compound, symmetry, theory, result
Pd3NiZrHf2As4, "Pm, No. 6", r²SCAN, Pd 4d electron count per atom (filled states) 9.2; occupied Pd 4d band center relative to the Fermi level -3.90 eV; As 4s electron count per atom (filled states) 1.5; occupied As 4s band center relative to the Fermi level -12.12 eV; As 4p electron count per atom (filled states) 3.7; occupied As 4p band center relative to the Fermi level -4.26 eV
In3Cu2Y, "P6/mmm, No. 191", r²SCAN, In 5p electron count per atom (filled states) 2.5; occupied In 5p band center relative to the Fermi level -3.70 eV
Fe3Li2SbO8, "P63mc, No. 186", r2SCAN+U, Fe 3d electron count per atom (filled states) 5.6; Fe 3d-band center vs. VBM (occupied states) -5.94 eV; Sb 5s electron count per atom (filled states) 0.7; Sb 5s-band center vs. VBM (occupied states) -8.56 eV; Sb 5p electron count per atom (filled states) 1.1; Sb 5p-band center vs. VBM (occupied states) -5.13 eV
NaBa4Bi3O, I4/mcm, r2SCAN+rVV10, Ba 5p electron count per atom (filled states) 5.9; Ba 5p-band center vs. VBM (occupied states) -13.50 eV; Bi 6s electron count per atom (filled states) 1.8; Bi 6s-band center vs. VBM (occupied states) -9.97 eV; Bi 6p electron count per atom (filled states) 4.5; Bi 6p-band center vs. VBM (occupied states) -1.39 eV
Ti3Co3Te2O16, "Cm, No. 8", r2SCAN+U, Te 5p electron count per atom (filled states) 1.2; Te 5p-band center vs. VBM (occupied states) -6.34 eV; O 2p electron count per atom (filled states) 4.9; O 2p-band center vs. VBM (occupied states) -3.35 eV
C16H14N2O3, "P-1, No. 2", r2SCAN+rVV10, C 2p electron count per atom (filled states) 2.7; C 2p-band center vs. VBM (occupied states) -5.02 eV; H 1s electron count per atom (filled states) 0.7; H 1s-band center vs. VBM (occupied states) -5.78 eV; O 2p electron count per atom (filled states) 4.3; O 2p-band center vs. VBM (occupied states) -4.49 eV
Ba9Pb3N2, P-3m1, r²SCAN, Ba 5p electron count per atom (filled states) 6.0; occupied Ba 5p band center relative to the Fermi level -14.13 eV; Pb 6s electron count per atom (filled states) 1.8; occupied Pb 6s band center relative to the Fermi level -7.64 eV; Pb 6p electron count per atom (filled states) 4.2; occupied Pb 6p band center relative to the Fermi level -0.86 eV
Cs4KMn3Br12, Im-3m, r2SCAN+U+rVV10, Cs 5p electron count per atom (filled states) 6.0; occupied Cs 5p band center relative to the Fermi level -7.16 eV; K 3p electron count per atom (filled states) 6.0; occupied K 3p band center relative to the Fermi level -12.50 eV; Mn 3d electron count per atom (filled states) 5.2; occupied Mn 3d band center relative to the Fermi level -3.86 eV